First-principles data

Task: estimate the r2SCAN+rVV10 shifted to the HSE06 gap result for tetragonal Tl2CdGeTe4 (space group I-42m, tetragonal).
Answer: calculated offset of the absorption onset above the band gap 0.56 eV, E_onset (direct absorption, α = 10/μm) 1.81 eV, optical absorption coefficient for vertical transitions at a wavelength of 589 nm 20 per μm and theoretical maximum power conversion efficiency of a 0.5 μm thick solar cell from direct absorption 14.6 %

Q: What does r2SCAN shifted to the HSE06 gap give for CmSF (space group P4/nmm)?
A: The calculated offset of the absorption onset above the band gap is 0.74 eV, the E_onset (direct absorption, α = 10/μm) is 3.59 eV, the optical absorption coefficient for vertical transitions at a wavelength of 589 nm is 0.00 per μm and the theoretical maximum power conversion efficiency of a 0.5 μm thick solar cell from direct absorption is 6.1 %.

Q: What does r2SCAN+rVV10 shifted to the HSE06 gap give for monoclinic AlPSe3 (space group C2/m, monoclinic)?
A: The calculated offset of the absorption onset above the band gap is 0.27 eV, the E_onset (direct absorption, α = 10/μm) is 3.07 eV, the optical absorption coefficient for vertical transitions at a wavelength of 589 nm is 0.91 per μm and the theoretical maximum power conversion efficiency of a 0.5 μm thick solar cell from direct absorption is 19.6 %.

Q: What does r2SCAN shifted to the HSE06 gap give for Cs2Ni3S4 (space group Fmmm)?
A: The calculated offset of the absorption onset above the band gap is 0.41 eV, the E_onset (direct absorption, α = 10/μm) is 2.99 eV, the optical absorption coefficient for vertical transitions at a wavelength of 589 nm is 0.00 per μm and the theoretical maximum power conversion efficiency of a 0.5 μm thick solar cell from direct absorption is 5.5 %.

Task: estimate the r2SCAN shifted to the HSE06 gap result for orthorhombic SrIrO4 (space group Cmc2_1, orthorhombic).
Answer: calculated offset of the absorption onset above the band gap 0.37 eV, E_onset (direct absorption, α = 10/μm) 2.01 eV, optical absorption coefficient for vertical transitions at a wavelength of 589 nm 15 per μm and theoretical maximum power conversion efficiency of a 0.5 μm thick solar cell from direct absorption 21.4 %

Task: estimate the r2SCAN+rVV10 shifted to the HSE06 gap result for orthorhombic Ca3BiAs (space group Pmmn, orthorhombic).
Answer: calculated offset of the absorption onset above the band gap 0.43 eV, E_onset (direct absorption, α = 10/μm) 1.99 eV, optical absorption coefficient for vertical transitions at a wavelength of 589 nm 16 per μm and theoretical maximum power conversion efficiency of a 0.5 μm thick solar cell from direct absorption 20.5 %

Task: estimate the r2SCAN shifted to the HSE06 gap result for orthorhombic Li7Ca2CuN4 (space group Imm2, orthorhombic).
Answer: calculated offset of the absorption onset above the band gap 0.25 eV, E_onset (direct absorption, α = 10/μm) 2.76 eV, optical absorption coefficient for vertical transitions at a wavelength of 589 nm 5.9 per μm and theoretical maximum power conversion efficiency of a 0.5 μm thick solar cell from direct absorption 24.5 %

Task: estimate the r2SCAN+rVV10 shifted to the HSE06 gap result for orthorhombic ZnBeTe2 (space group Pmn2_1, orthorhombic).
Answer: calculated offset of the absorption onset above the band gap 0.72 eV, E_onset (direct absorption, α = 10/μm) 3.74 eV, optical absorption coefficient for vertical transitions at a wavelength of 589 nm 0.00 per μm and theoretical maximum power conversion efficiency of a 0.5 μm thick solar cell from direct absorption 1.7 %

Task: estimate the r2SCAN+U shifted to the HSE06 gap result for pyrolusite (MnO2).
Answer: calculated offset of the absorption onset above the band gap 0.55 eV, E_onset (direct absorption, α = 10/μm) 2.47 eV, optical absorption coefficient for vertical transitions at a wavelength of 589 nm 0.23 per μm and theoretical maximum power conversion efficiency of a 0.5 μm thick solar cell from direct absorption 13.7 %

Task: estimate the r2SCAN+rVV10 shifted to the HSE06 gap result for monoclinic CsRbAgBi (space group P2_1/m, monoclinic).
Answer: calculated offset of the absorption onset above the band gap 0.29 eV, E_onset (direct absorption, α = 10/μm) 2.19 eV, optical absorption coefficient for vertical transitions at a wavelength of 589 nm 5.2 per μm and theoretical maximum power conversion efficiency of a 0.5 μm thick solar cell from direct absorption 22.3 %

Task: estimate the r2SCAN+rVV10 shifted to the HSE06 gap result for tetragonal K4AsBr (space group I4_1/amd, tetragonal).
Answer: calculated offset of the absorption onset above the band gap 0.17 eV, E_onset (direct absorption, α = 10/μm) 1.93 eV, optical absorption coefficient for vertical transitions at a wavelength of 589 nm 13 per μm and theoretical maximum power conversion efficiency of a 0.5 μm thick solar cell from direct absorption 19.9 %

Task: estimate the r2SCAN+rVV10 shifted to the HSE06 gap result for hexagonal K5AuP2 (space group P6_3/mmc, hexagonal).
Answer: calculated offset of the absorption onset above the band gap 0.47 eV, E_onset (direct absorption, α = 10/μm) 2.27 eV, optical absorption coefficient for vertical transitions at a wavelength of 589 nm 3.8 per μm and theoretical maximum power conversion efficiency of a 0.5 μm thick solar cell from direct absorption 21.4 %